First-principles data

hybrid DFT (HSE06) gives Ga3Al2N2As3(11-20) [R3m, rhombohedral] (3.7 Å thick) a CBM depth below vacuum of 3.07 eV.

r2SCAN+rVV10 gives CsMnBr3(10-10) [P6_3/mmc, hexagonal] (6.5 Å thick) (remark: not the ground state) a CBM depth below vacuum of 2.60 eV.

hybrid DFT (HSE06) gives a neutral sulfur vacancy defect (site 8 of 9) in a sheet of W2Mo3S9Se (simulation box of 30 atoms) (remark: doubtful) a CBM depth below vacuum of 4.50 eV.

HSE12s predicts that a neutral bromine vacancy defect in a sheet of YFBr2 (simulation box of 36 atoms) (remark: doubtful) has a CBM depth below vacuum of 3.28 eV.

hybrid DFT (HSE06) gives GdSi(010) [Pnma, orthorhombic] (3.8 Å thick) a CBM depth below vacuum of 2.89 eV.

hybrid DFT (HSE06) gives the (010) surface of TlHClBr [Cm] (10.0 Å film) a CBM depth below vacuum of 2.13 eV.

DFT (LDA) gives a two-dimensional crystal of HfZr2TiS8 [Pm, monoclinic] (number of layers: 2) a CBM depth below vacuum of 5.82 eV.

DFT (r2SCAN) predicts that CsRbPb2Bi2(010) [Imm2, orthorhombic] (10.5 Å thick) has a CBM depth below vacuum of 2.99 eV.

DFT (r2SCAN) gives the (100) surface of Pb5S2Se3 [Immm] (8.5 Å film) a CBM depth below vacuum of 3.42 eV.

DFT (r2SCAN) gives BaZn2Sb2(11-20) [P-3m1, trigonal] (9.1 Å thick) a CBM depth below vacuum of 2.70 eV.

HISS predicts that K2Na2HgAs2(11-20) [R-3m, rhombohedral] (10.6 Å thick) has a CBM depth below vacuum of 2.22 eV.

hybrid DFT (HSE06) gives In2Ga2BAs5(010) [Cm, monoclinic] (5.9 Å thick) a CBM depth below vacuum of 4.65 eV.

rev-vdW-DF2 gives BaSn5Te6(010) [C2/m, monoclinic] (20.4 Å thick) a CBM depth below vacuum of 4.42 eV.

HISS gives TlNiO3(001) [Pnma, orthorhombic] (5.2 Å thick) a CBM depth below vacuum of 5.72 eV.

hybrid DFT (HSE06) gives the (100) surface of GaAl4As5 [I-4m2] (8.0 Å film) a CBM depth below vacuum of 4.00 eV.

HSE06+D3 predicts that a two-dimensional crystal of PtS2Cl2 [C2/m, monoclinic] (number of layers: 4) has a CBM depth below vacuum of 6.00 eV.

hybrid DFT (HSE06) predicts that neutral sulfur on the tungsten site in a sheet of ordered W0.5Mo0.5S2 (simulation box of 24 atoms) has a CBM depth below vacuum of 5.16 eV.

DFT-PBEsol gives a neutral magnesium vacancy defect in a sheet of MgSn3O4 (simulation box of 32 atoms) (remark: doubtful) a CBM depth below vacuum of 4.78 eV.

HISS predicts that the (100) surface of LiCl2 [P-1] (17.5 Å film) has a CBM depth below vacuum of 3.59 eV.

HSEsol gives a (0001)-oriented film of Gd2O3 (film thickness ~12 Å) a CBM depth below vacuum of 1.91 eV.

MS-B86bl predicts that SrGeSe3(001) [C2/m, monoclinic] (9.4 Å thick) has a CBM depth below vacuum of 3.13 eV.

DFT-PBEsol predicts that LiMgInO3(010) [Imm2, orthorhombic] (6.4 Å thick) has a CBM depth below vacuum of 3.21 eV.

MVS gives K2CdSnS4(100) [I-42m, tetragonal] (15.4 Å thick) a CBM depth below vacuum of 3.18 eV.

HSE12 gives Br substituting for I in a sheet of ZrS2I2 (1 in 12) a CBM depth below vacuum of 4.23 eV.